First-principles data

HSE06 predicts that CoP$_4$O$_{11}$ in P2$_1$/c has an optical permittivity ε$_{opt}$ of 2.43, a refractive index n of 1.56, a birefringence of 0.027, a normal-incidence reflectivity from ε$_∞$ of 0.048 and an electronic part of the polarisability (α$_{el}$) of 16.2 Å³ per formula unit.
HSE06 predicts that AuYBaTe$_2$Se in Cmcm has an optical permittivity ε$_{opt}$ of 8.07, a refractive index n of 2.84, a birefringence of 0.107, a normal-incidence reflectivity from ε$_∞$ of 0.230 and an electronic part of the polarisability (α$_{el}$) of 29.8 Å³ per formula unit.
HSE06 gives Co3Al2Si3O12 in Ia-3d an optical permittivity ε$_{opt}$ of 3.39, a refractive index n of 1.84, a birefringence of 0.000, a normal-incidence reflectivity from ε$_∞$ of 0.088 and an electronic part of the polarisability (α$_{el}$) of 19.9 Å³ per formula unit.
HSE06 predicts that CsCrP2O7 in P21/c has an optical permittivity ε$_{opt}$ of 2.85, a refractive index n of 1.69, a birefringence of 0.017, a normal-incidence reflectivity from ε$_∞$ of 0.066 and an electronic part of the polarisability (α$_{el}$) of 14.0 Å³ per formula unit.
HSE06 gives Mg4Se3S in R3m an optical permittivity ε$_{opt}$ of 4.11, a refractive index n of 2.03, a birefringence of 0.004, a normal-incidence reflectivity from ε$_∞$ of 0.115 and an electronic part of the polarisability (α$_{el}$) of 24.4 Å³ per formula unit.
r2SCAN and r2SCAN+rVV10 predicts that CrO$_3$ in Ama2 has an optical permittivity ε$_{opt}$ of 4.04, an ε$_{ion}$ of 2.40, a refractive index n of 2.01, a birefringence of 0.450, a normal-incidence reflectivity from ε$_∞$ of 0.113 and an electronic part of the polarisability (α$_{el}$) of 6.60 Å³ per formula unit. In experiments on CrO3 (Ama2), the refractive index is 1.722 (film, at 248 nm).
HSE06 predicts that ZnSb$_2$F$_8$ in C2/m has an optical permittivity ε$_{opt}$ of 2.73, a refractive index n of 1.65, a birefringence of 0.089, a normal-incidence reflectivity from ε$_∞$ of 0.060 and an electronic part of the polarisability (α$_{el}$) of 13.5 Å³ per formula unit.
r2SCAN+U and HSE06 gives MoWGaO$_6$ in Pc an optical permittivity ε$_{opt}$ of 6.15, an ε$_{ion}$ of 19.8, a refractive index n of 2.48, a birefringence of 0.128, a normal-incidence reflectivity from ε$_∞$ of 0.181 and an electronic part of the polarisability (α$_{el}$) of 14.9 Å³ per formula unit.